r2SCAN run on Ba3Ag3In in Cmcm finished: unscreened plasma energy of free electrons = 2.30 eV, least unscreened plasma energy over polarisations = 1.75 eV, lowest plasmon = 7.95 eV, plasmonic quality −ε1/ε2 at 633 nm = 0.65, sunlight absorbed by an opaque piece = 39 %, daylight through a 10 nm film = 38 %